Calculated properties

r2SCAN+U and HSE06 run on Ca₄Al₃CrSiBO₁₄ (space group #1) finished: maximum TSM electromechanical coupling k² = 8.0 %, maximum e31,f of a clamped film = 0.70 C m⁻², largest piezoelectric energy harvesting (PEH) figure of merit = 5.3 GPa
DFT-HSE06 run on NaLa(CO3)2 (space group Pmc21) finished: clamped-ion dielectric permittivity ε(∞) = 2.79, refractive index = 1.67, double refraction = 0.127, electronic zero-frequency reflectivity R(0) = 0.063, electronic polarizability = 10.7 Å³ per formula unit
DFT-r2SCAN run on Cu2MgSiTeSe3 (space group Cm) (remark: signs depend on the cell's orientation) finished: piezoelectric tensor component e11 = -0.02 C m⁻², piezoelectric tensor component e12 = -0.01 C m⁻², piezoelectric tensor component e13 = -0.05 C m⁻², piezoelectric tensor component e15 = 0.11 C m⁻², piezoelectric tensor component e24 = -0.04 C m⁻², piezoelectric tensor component e26 = -0.03 C m⁻²
DFT-HSE06 run on ThCu₂P₂ (space group #164) finished: clamped-ion dielectric permittivity ε(∞) = 18.0, refractive index = 4.24, double refraction = 0.404, electronic zero-frequency reflectivity R(0) = 0.382, electronic polarizability = 18.3 Å³ per formula unit
DFT-r2SCAN run on Sr₂SnN₂ (space group #64) finished: rms vibrational amplitude of strontium along a single axis at T = 298 K = 0.088 Å, rms vibrational amplitude of tin along a single axis at T = 298 K = 0.081 Å, rms vibrational amplitude of nitrogen along a single axis at T = 298 K = 0.092 Å
DFT-r2SCAN run on FeSbTe (space group #14) finished: Te a-axis RMS displacement at 298 K = 0.071 Å, rms displacement of Te along the b axis at 298 K = 0.066 Å, square root of the c-axis mean-square displacement (MSD) of Te at 298 K = 0.071 Å
r2SCAN with spin–orbit coupling run on CaLaON (space group #123), p-type conduction (remark: The undoped crystal's own electrons and holes change the coefficient by 10 μV/K or more up to 10¹⁹ per cm³ at 600 K and up to 10²⁰ at 900 K, and the second set's often at heavier doping and lower temperature too. Those values, of which some even have their sign reversed, hang on the gap, and on giving electrons and holes the same relaxation time. r2SCAN usually makes a gap too narrow. HSE06 gives these bands a gap of 0.90 eV) finished: (PF/τ)_max (300 K, abs(S) ≥ 100 μV/K) = 5.7 ×10¹⁰ W/(m K² s), (PF/τ)_max (600 K, abs(S) ≥ 100 μV/K) = 25 ×10¹⁰ W/(m K² s)
DFT-r2SCAN run on BaAgScS₃ (space group #11), at 300 K finished: frequency at 50% cumulative lattice thermal conductivity = 31 cm-1, frequency at 90% cumulative lattice thermal conductivity = 153 cm-1
r2SCAN+U run on Mg₂FeSbO₆ (space group #146) finished: volume = 10.6 Å³ per atom
r2SCAN and PBEsol+U run on Cu2MnGeS4 (space group Pmn21) finished: low-frequency dielectric constant = 10.5
DFT-r2SCAN run on BaLa₂O₄ (space group #63) finished: average on-site force constant of Ba = 97 N/m, average on-site force constant of La = 183 N/m, average on-site force constant of O = 93 N/m
DFT-r2SCAN run on SrCaGaGeN (space group #11) finished: Sr-projected ⟨ωph⟩ = 115 cm-1, Ca-projected ⟨ωph⟩ = 190 cm-1, Ga-projected ⟨ωph⟩ = 183 cm-1, Ge-projected ⟨ωph⟩ = 145 cm-1, N-projected ⟨ωph⟩ = 387 cm-1
DFT-r2SCAN run on Co₄SnSe₈ (space group #216) finished: highest polar LO phonon frequency = 281 cm-1
r2SCAN with spin–orbit coupling run on Ga2SiS (space group I-42d), electrons finished: maximum power factor divided by relaxation time at 300 K = 20 ×10¹⁰ W/(m K² s), maximum power factor divided by relaxation time at 600 K = 68 ×10¹⁰ W/(m K² s), maximum power factor divided by relaxation time at 900 K = 120 ×10¹⁰ W/(m K² s)
DFT-r2SCAN run on BaLaAlO₄ (space group #19) finished: S11 at 0 K = 6.00 1/TPa, S22 at 0 K = 6.63 1/TPa, S33 at 0 K = 6.73 1/TPa, S12 at 0 K = -1.14 1/TPa, S13 at 0 K = -1.73 1/TPa, S23 at 0 K = -2.25 1/TPa
DFT-r2SCAN run on FePt3O8 (space group P63mc) finished: rms vibrational amplitude of iron along a single axis at T = 0 K = 0.040 Å, rms vibrational amplitude of platinum along a single axis at T = 0 K = 0.025 Å, rms vibrational amplitude of oxygen along a single axis at T = 0 K = 0.051 Å
HSE06 with spin–orbit coupling run on ZnAlAsSe (space group #160), p-type conduction finished: maximum power factor divided by relaxation time at 300 K = 6.7 ×10¹⁰ W/(m K² s), maximum power factor divided by relaxation time at 600 K = 25 ×10¹⁰ W/(m K² s), maximum power factor divided by relaxation time at 900 K = 51 ×10¹⁰ W/(m K² s)
DFT-r2SCAN run on In2Si2O7 (space group C2/m), at 600 K finished: lattice thermal conductivity (kL) = 4.5 W m-1 K-1, isotopically pure lattice thermal conductivity = 4.5 W m-1 K-1, lattice thermal conductivity at a crystallite size of 100 nm = 3.3 W m-1 K-1, thermal diffusivity α (lattice only) = 1.5 mm²/s, isochoric heat capacity per unit volume = 3.04 MJ/(m³ K), anharmonic phonon linewidth as a percentage of phonon frequency (weighted by heat capacity) = 3.9
DFT-r2SCAN run on C15 HfCo₂ finished: phonon free energy at 50 K = 33 meV/atom, phonon free energy at 100 K = 30 meV/atom, phonon free energy at 200 K = 12 meV/atom, phonon free energy at 298 K = -16 meV/atom, phonon free energy at 600 K = -145 meV/atom, phonon free energy at 1000 K = -375 meV/atom
r2SCAN+rVV10 and r2SCAN run on NbOBr₂ (space group #5) finished: Raman shift Δν̃ of the most intense peak = 508 cm-1, area percentage of the strongest Raman peak = 30, scattering efficiency of the most intense Raman band = 2600 ×10⁻⁹ per cm per sr, total Raman scattering efficiency = 8600 ×10⁻⁹ per cm per sr, mean ε∞ = 5.43
DFT-r2SCAN run on CaAlO(BO₃) (space group #37), at 600 K finished: median mean free path of heat-carrying phonons = 8.5 nm, median vg (heat carriers) = 3.3 km/s, median relaxation time of heat-carrying phonons = 2.4 ps
r2SCAN and r2SCAN+rVV10 run on PtP₂S₆ (space group #5) finished: refractive index with the optical electric field at polar angle 1° from the z-axis and azimuthal angle 0° from the x-axis = 2.285, refractive index with the optical electric field at polar angle 89° from the z-axis and azimuthal angle 180° from the x-axis = 3.158, refractive index for light polarized along the b axis = 3.173
DFT-r2SCAN run on tetragonal CaTiO₃ (space group #140) finished: mean ε∞ = 5.65; vs experiment: CaTiO3 (Pnma): electronic permittivity = 6 (300 K)
DFT-r2SCAN run on YAgTe2O8 (space group I-4) finished: phonon cut-off frequency ν_max = 811 cm-1, maximum ωLO(Γ) = 807 cm-1, phonon band center = 338 cm-1, equivalent Debye temperature for the first phonon frequency moment = 648 K, widest phononic band gap = 281 cm-1, ZPE = 62.8 meV/atom
DFT-r2SCAN run on AgHgPS₄ (space group #7) finished: powder SHG coefficient = 34.9 pm/V, maximum second-order NLO coefficient d for co-polarized fundamental and SH waves = 54.7 pm/V, Miller's delta = 0.198 pm/V
r2SCAN+U and HSE06 run on Mn₂TiSnO₆ (space group #146) finished: elastic constant C15 = 5.6 GPa
r2SCAN+rVV10 run on ordered Hg₀.₂Cd₀.₈Te (space group #160), at 300 K finished: frequency at 50% cumulative lattice thermal conductivity = 29 cm-1, frequency at 90% cumulative lattice thermal conductivity = 72 cm-1
HSE06 with spin–orbit coupling run on CaRh₂B₂ (space group #70), p-type conduction finished: maximum power factor divided by relaxation time at 300 K = 0.93 ×10¹⁰ W/(m K² s), maximum power factor divided by relaxation time at 600 K = 5.6 ×10¹⁰ W/(m K² s), maximum power factor divided by relaxation time at 900 K = 13 ×10¹⁰ W/(m K² s)
HSE06 with spin–orbit coupling run on Li₂SnTeO₆ (space group #34), p-type conduction finished: thermopower S with 1e+18 carriers/cm³ at 900 K = 790 μV/K, thermopower S with 1e+19 carriers/cm³ at 900 K = 591 μV/K, thermopower S with 1e+20 carriers/cm³ at 900 K = 393 μV/K, thermopower S with 1e+21 carriers/cm³ at 900 K = 200 μV/K
DFT-r2SCAN run on Zr2N2Se (space group P63/mmc), at 600 K finished: frequency at 50% cumulative lattice thermal conductivity = 103 cm-1, frequency at 90% cumulative lattice thermal conductivity = 205 cm-1
DFT-r2SCAN run on hexagonal Mg₂Ni (space group #180) finished: median phonon energy weighted by contribution to the resistivity at 77 K = 12 meV
DFT-r2SCAN run on BaSb₂B₄O₁₂ (space group #15) finished: highest polar LO phonon frequency = 1463 cm-1